Calculated properties

Q: What does r²SCAN+rVV10 give for InSeF (C2/m)?
A: The stiffness coefficient c46 is -5.3 GPa.

Task: estimate the r2SCAN result for ZrAl₂B₆ (P6/mmm).
Answer: stiffness coefficient c11 519 GPa, stiffness coefficient c12 118 GPa, stiffness coefficient c13 73.7 GPa, stiffness coefficient c33 352 GPa and stiffness coefficient c44 85.3 GPa

Task: estimate the r²SCAN+U result for SrCr(PO₄)₂ (C2/m).
Answer: stiffness coefficient c11 128 GPa, stiffness coefficient c12 59.8 GPa, stiffness coefficient c13 27.4 GPa, stiffness coefficient c22 245 GPa, stiffness coefficient c23 65.0 GPa and stiffness coefficient c33 131 GPa

Task: estimate the r2SCAN result for LaYMg₂ (P4/mmm).
Answer: stiffness coefficient c11 84.9 GPa, stiffness coefficient c12 -2.1 GPa, stiffness coefficient c13 31.3 GPa, stiffness coefficient c33 50.4 GPa, stiffness coefficient c44 37.8 GPa and stiffness coefficient c66 8.2 GPa

Q: What does r2SCAN give for MnNi₃ (R3̄m)?
A: The stiffness coefficient c11 is 319 GPa, the stiffness coefficient c12 is 142 GPa, the stiffness coefficient c13 is 93.7 GPa, the stiffness coefficient c33 is 383 GPa, the stiffness coefficient c44 is 76.6 GPa and the stiffness coefficient c14 is -12.1 GPa.

Q: What does r2SCAN give for Ca7Ga3N2 (Cmmm)?
A: The stiffness coefficient c11 is 106 GPa, the stiffness coefficient c12 is 26.1 GPa, the stiffness coefficient c13 is 30.6 GPa, the stiffness coefficient c22 is 72.0 GPa, the stiffness coefficient c23 is 30.8 GPa and the stiffness coefficient c33 is 94.5 GPa.

Q: What does r2SCAN give for CaFe₂Ge₂ (C2/m)?
A: The stiffness coefficient c44 is 60.1 GPa, the stiffness coefficient c55 is 60.5 GPa, the stiffness coefficient c66 is 60.2 GPa, the stiffness coefficient c15 is -11.8 GPa, the stiffness coefficient c25 is 2.4 GPa and the stiffness coefficient c35 is 10.4 GPa.

Q: What does r2SCAN give for Sr₃Al₂Si₄ (C2/m)?
A: The stiffness coefficient c11 is 75.2 GPa, the stiffness coefficient c12 is 49.1 GPa, the stiffness coefficient c13 is 23.2 GPa, the stiffness coefficient c22 is 131 GPa, the stiffness coefficient c23 is 15.9 GPa and the stiffness coefficient c33 is 125 GPa.

Q: What does r²SCAN+U give for Sr₃LaFe₂Ta₂O₁₂ (P1)?
A: The stiffness coefficient c44 is 78.8 GPa, the stiffness coefficient c55 is 84.3 GPa, the stiffness coefficient c66 is 69.4 GPa, the stiffness coefficient c14 is 1.2 GPa, the stiffness coefficient c15 is 4.8 GPa and the stiffness coefficient c16 is -2.9 GPa.

Q: What does r2SCAN give for HfZrNiP (P2₁/m)?
A: The stiffness coefficient c44 is 124 GPa, the stiffness coefficient c55 is 93.9 GPa, the stiffness coefficient c66 is 111 GPa, the stiffness coefficient c15 is -3.3 GPa, the stiffness coefficient c25 is 3.6 GPa and the stiffness coefficient c35 is -13.3 GPa.

Q: What does r2SCAN give for CaCu₄Ga (Cmmm)?
A: The stiffness coefficient c44 is 39.5 GPa, the stiffness coefficient c55 is 53.3 GPa and the stiffness coefficient c66 is 39.5 GPa.

Q: What does r2SCAN give for Mg4Pd3Zn (P4/mmm)?
A: The stiffness coefficient c11 is 106 GPa, the stiffness coefficient c12 is 86.8 GPa, the stiffness coefficient c13 is 71.8 GPa, the stiffness coefficient c33 is 115 GPa, the stiffness coefficient c44 is 64.3 GPa and the stiffness coefficient c66 is 61.6 GPa.

Q: What does r²SCAN+rVV10 give for Ba₂InTaS₆ (P2₁/c)?
A: The stiffness coefficient c11 is 97.8 GPa, the stiffness coefficient c12 is 59.2 GPa, the stiffness coefficient c13 is 65.4 GPa, the stiffness coefficient c22 is 103 GPa, the stiffness coefficient c23 is 51.8 GPa and the stiffness coefficient c33 is 117 GPa.

Q: What does r2SCAN give for Sc₂RuAl (P4/mmm)?
A: The stiffness coefficient c11 is 202 GPa, the stiffness coefficient c12 is 69.3 GPa, the stiffness coefficient c13 is 80.2 GPa, the stiffness coefficient c33 is 135 GPa, the stiffness coefficient c44 is 77.1 GPa and the stiffness coefficient c66 is 73.8 GPa.

Q: What does r2SCAN give for Ag2BiF6 (C2/m) (remark: elastically unstable)?
A: The stiffness coefficient c46 is 7.8 GPa.

Task: estimate the r2SCAN result for BaSr₂O₃ (Immm).
Answer: stiffness coefficient c44 45.2 GPa, stiffness coefficient c55 54.2 GPa and stiffness coefficient c66 46.0 GPa

Q: What does r2SCAN give for LaNiRhB₂C (I4̄m2)?
A: The stiffness coefficient c11 is 278 GPa, the stiffness coefficient c12 is 152 GPa, the stiffness coefficient c13 is 133 GPa, the stiffness coefficient c33 is 305 GPa, the stiffness coefficient c44 is 59.3 GPa and the stiffness coefficient c66 is 139 GPa.

Task: estimate the r2SCAN result for YPdGa₂ (Cmcm).
Answer: stiffness coefficient c11 187 GPa, stiffness coefficient c12 68.3 GPa, stiffness coefficient c13 94.1 GPa, stiffness coefficient c22 183 GPa, stiffness coefficient c23 59.1 GPa and stiffness coefficient c33 155 GPa

Task: estimate the r2SCAN result for Na₃Pr(BO₃)₂ (P2₁/c).
Answer: stiffness coefficient c46 -6.3 GPa

Task: estimate the r2SCAN result for Er₃Pt (Pnma).
Answer: stiffness coefficient c44 -0.1 GPa, stiffness coefficient c55 27.9 GPa and stiffness coefficient c66 30.3 GPa

Q: What does r²SCAN+rVV10 give for Ba4As3 (I-43d)?
A: The stiffness coefficient c11 is 65.2 GPa, the stiffness coefficient c12 is 19.9 GPa and the stiffness coefficient c44 is 11.4 GPa.

Task: estimate the r2SCAN result for ScAg₄ (I4/m).
Answer: stiffness coefficient c11 139 GPa, stiffness coefficient c12 77.8 GPa, stiffness coefficient c13 91.1 GPa, stiffness coefficient c33 131 GPa, stiffness coefficient c44 63.5 GPa and stiffness coefficient c66 46.5 GPa

Q: What does r2SCAN give for Sc₄ZrCo (C2/m)?
A: The stiffness coefficient c44 is 46.0 GPa, the stiffness coefficient c55 is 36.2 GPa, the stiffness coefficient c66 is 36.6 GPa, the stiffness coefficient c15 is -7.2 GPa, the stiffness coefficient c25 is -6.5 GPa and the stiffness coefficient c35 is 8.1 GPa.

Task: estimate the r2SCAN result for YCu2Zn3 (P6/mmm).
Answer: stiffness coefficient c11 164 GPa, stiffness coefficient c12 68.8 GPa, stiffness coefficient c13 72.4 GPa, stiffness coefficient c33 193 GPa and stiffness coefficient c44 54.4 GPa

Q: What does r2SCAN give for ZrNiCuAl (P3̄m1)?
A: The stiffness coefficient c11 is 259 GPa, the stiffness coefficient c12 is 99.8 GPa, the stiffness coefficient c13 is 93.0 GPa, the stiffness coefficient c33 is 241 GPa, the stiffness coefficient c44 is 68.5 GPa and the stiffness coefficient c14 is -12.8 GPa.

Task: estimate the r2SCAN result for Ca3Pd4Si4 (Immm).
Answer: stiffness coefficient c11 164 GPa, stiffness coefficient c12 52.7 GPa, stiffness coefficient c13 93.8 GPa, stiffness coefficient c22 118 GPa, stiffness coefficient c23 68.8 GPa and stiffness coefficient c33 177 GPa

Task: estimate the r2SCAN result for TaSiAs (P4/nmm).
Answer: stiffness coefficient c11 303 GPa, stiffness coefficient c12 101 GPa, stiffness coefficient c13 94.5 GPa, stiffness coefficient c33 341 GPa, stiffness coefficient c44 93.2 GPa and stiffness coefficient c66 148 GPa

Q: What does r2SCAN give for DyZn₂ (Imma)?
A: The stiffness coefficient c11 is 156 GPa, the stiffness coefficient c12 is 36.3 GPa, the stiffness coefficient c13 is 50.4 GPa, the stiffness coefficient c22 is 125 GPa, the stiffness coefficient c23 is 51.2 GPa and the stiffness coefficient c33 is 111 GPa.

Q: What does r²SCAN+rVV10 give for Nb3BrCl7 (Cm)?
A: The stiffness coefficient c46 is 2.6 GPa.

Q: What does r2SCAN give for MgZn₂Sb₂ (P3̄m1)?
A: The stiffness coefficient c11 is 92.8 GPa, the stiffness coefficient c12 is 45.7 GPa, the stiffness coefficient c13 is 25.7 GPa, the stiffness coefficient c33 is 98.3 GPa, the stiffness coefficient c44 is 9.5 GPa and the stiffness coefficient c14 is -3.5 GPa.

Task: estimate the r2SCAN result for YPdPt₄Al₂ (I4/mmm).
Answer: stiffness coefficient c11 267 GPa, stiffness coefficient c12 146 GPa, stiffness coefficient c13 136 GPa, stiffness coefficient c33 264 GPa, stiffness coefficient c44 86.0 GPa and stiffness coefficient c66 86.5 GPa

Task: estimate the r2SCAN result for CaY₃Cu₄ (R3̄m).
Answer: stiffness coefficient c11 110 GPa, stiffness coefficient c12 45.7 GPa, stiffness coefficient c13 43.5 GPa, stiffness coefficient c33 106 GPa, stiffness coefficient c44 33.0 GPa and stiffness coefficient c14 -0.3 GPa